When Cu3Au-type SnNi3 is calculated with PBEsol, the B_0 is 189 GPa.
We ran r2SCAN on monoclinic Ta4V3CrFe4 (space group P2/m, no. 10) and found that its mass density is 11.84 g/cm^3, its mean nearest-neighbour distance is 2.525 angstrom, its cell length a is 4.773 angstrom, its unit cell dimension b is 5.017 angstrom, its cell parameter along the c axis is 6.748 angstrom and its interaxial angle β in the conventional cell is 90.57 °.
We ran WC on CsY2TlS4 (space group P-6m2) and found that its calculated direct band gap is 2.412 eV.
When W3VS7Te (space group P3m1) (spins alternating (10-10) planes) is calculated with r²SCAN+D3(BJ) (remark: doubtful: it includes the strain energy of another functional's geometry), the energy difference E − E_FM (reference initialized as FM) is 66.89 meV per V atom.
We ran LDA on tetragonal CsCaBi (space group P4/nmm, no. 129) (at 3 GPa) and found that its V/N is 37 A^3/atom.
We ran HSE06 on monoclinic YWN3 (space group C2/c, no. 15) and found that its calculated electronic band gap is 3.3 eV.
We ran LDA on trigonal NiAg2CuIn2 (space group P3m1, no. 156) (-4.5% (0001) biaxial strain) and found that its calculated electronic band gap is 0.0 eV.
When rhombohedral MgAl10O16 (space group R3m, no. 160) is calculated with MS2, the calculated direct band gap is 5.248 eV.
When trigonal FeCo2Pd (space group P3m1, no. 156) is calculated with PBEsol+SOC, the total magnetic moment per atom is 1.6 Bohr magnetons per atom.
When tetragonal Si5C3 (space group P-4m2, no. 115) (at 6 GPa) is calculated with HSE06, the calculated electronic band gap is 0.0 eV.
When TiSeS4 (space group P2/m) (-3.6% biaxial strain in the (100) plane, other dimensions held) is calculated with r²SCAN+D3(BJ), the strong optical absorption onset E_onset at 10 μm⁻¹ is 1.130 eV, the power reflection coefficient at 589 nm is 36.99 %, the n(589 nm) is 3.111, the extinction coefficient k at 589 nm is 1.688, the n(193 nm) is 0.959 and the extinction coefficient k at 193 nm is 2.196.
When triclinic Ag4In4Se5S3 (space group P1, no. 1) (+1% (001) biaxial strain) is calculated with GW (G0W0@r²SCAN), the calculated electronic band gap is 0.9 eV.